First-principles data

We ran binary-encounter-Bethe (BEB) theory on Hartree-Fock orbitals with an ωB97M-V threshold on gaseous PFBr2 (name: dibromofluorophosphine) (remark: not checked against measurements) and found that its total electron-impact ionization cross section at 12 eV is 0.340 Å², its total electron-impact ionization cross section at 15 eV is 1.88 Å², its total electron-impact ionization cross section at 20 eV is 4.50 Å², its total electron-impact ionization cross section at 30 eV is 8.00 Å², its total electron-impact ionization cross section at 50 eV is 10.7 Å² and its total electron-impact ionization cross section at 70 eV is 11.2 Å².
We ran binary-encounter-Bethe (BEB) theory on Hartree-Fock orbitals with an ωB97M-V threshold on gaseous MoO2Cl2(NHMe2) (name: dichloro(dimethylamine)dioxomolybdenum) (remark: not checked against measurements; Hartree-Fock's electronic state may differ from DFT's) and found that its total electron-impact ionization cross section at 12 eV is 0.164 Å², its total electron-impact ionization cross section at 15 eV is 1.46 Å², its total electron-impact ionization cross section at 20 eV is 5.40 Å², its total electron-impact ionization cross section at 30 eV is 11.7 Å², its total electron-impact ionization cross section at 50 eV is 17.5 Å² and its total electron-impact ionization cross section at 70 eV is 19.1 Å².
When gaseous GaFI2 (name: fluorodiiodogallium) is calculated with binary-encounter-Bethe (BEB) theory on Hartree-Fock orbitals with an ωB97M-V threshold (remark: not checked against measurements), the total electron-impact ionization cross section at 12 eV is 0.811 Å², the total electron-impact ionization cross section at 15 eV is 3.04 Å², the total electron-impact ionization cross section at 20 eV is 6.22 Å², the total electron-impact ionization cross section at 30 eV is 10.0 Å², the total electron-impact ionization cross section at 50 eV is 12.6 Å² and the total electron-impact ionization cross section at 70 eV is 12.8 Å².
We ran binary-encounter-Bethe (BEB) theory on Hartree-Fock orbitals with an ωB97M-V threshold on gaseous VO(OMe)3 (name: trimethoxooxovanadium) (remark: not checked against measurements; Hartree-Fock's electronic state may differ from DFT's) and found that its total electron-impact ionization cross section at 12 eV is 0.185 Å², its total electron-impact ionization cross section at 15 eV is 1.09 Å², its total electron-impact ionization cross section at 20 eV is 3.95 Å², its total electron-impact ionization cross section at 30 eV is 9.26 Å², its total electron-impact ionization cross section at 50 eV is 14.4 Å² and its total electron-impact ionization cross section at 70 eV is 16.1 Å².
When gaseous RuCl2 (name: ruthenium dichloride) is calculated with binary-encounter-Bethe (BEB) theory on Hartree-Fock orbitals with an ωB97M-V threshold (remark: not checked against measurements; Hartree-Fock's electronic state may differ from DFT's), the total electron-impact ionization cross section at 12 eV is 0.217 Å², the total electron-impact ionization cross section at 15 eV is 1.62 Å², the total electron-impact ionization cross section at 20 eV is 4.27 Å², the total electron-impact ionization cross section at 30 eV is 7.67 Å², the total electron-impact ionization cross section at 50 eV is 10.3 Å² and the total electron-impact ionization cross section at 70 eV is 10.8 Å².
When gaseous BMe3 (name: trimethylborane) is calculated with binary-encounter-Bethe (BEB) theory on Hartree-Fock orbitals with an ωB97M-V threshold (remark: not checked against measurements), the total electron-impact ionization cross section at 12 eV is 0.256 Å², the total electron-impact ionization cross section at 15 eV is 1.07 Å², the total electron-impact ionization cross section at 20 eV is 3.72 Å², the total electron-impact ionization cross section at 30 eV is 7.46 Å², the total electron-impact ionization cross section at 50 eV is 10.5 Å² and the total electron-impact ionization cross section at 70 eV is 11.1 Å².
When gaseous SiHMe(OEt)2 (name: diethoxy(methyl)silane (DEMS)) is calculated with binary-encounter-Bethe (BEB) theory on Hartree-Fock orbitals with an ωB97M-V threshold (remark: not checked against measurements), the total electron-impact ionization cross section at 12 eV is 0.221 Å², the total electron-impact ionization cross section at 15 eV is 1.38 Å², the total electron-impact ionization cross section at 20 eV is 5.34 Å², the total electron-impact ionization cross section at 30 eV is 11.8 Å², the total electron-impact ionization cross section at 50 eV is 17.5 Å² and the total electron-impact ionization cross section at 70 eV is 19.0 Å².
When gaseous ZnMe(NCO) (name: (isocyanato)(methyl)zinc) is calculated with binary-encounter-Bethe (BEB) theory on Hartree-Fock orbitals with an ωB97M-V threshold (remark: not checked against measurements), the total electron-impact ionization cross section at 12 eV is 0.310 Å², the total electron-impact ionization cross section at 15 eV is 1.12 Å², the total electron-impact ionization cross section at 20 eV is 2.98 Å², the total electron-impact ionization cross section at 30 eV is 5.99 Å², the total electron-impact ionization cross section at 50 eV is 8.80 Å² and the total electron-impact ionization cross section at 70 eV is 9.68 Å².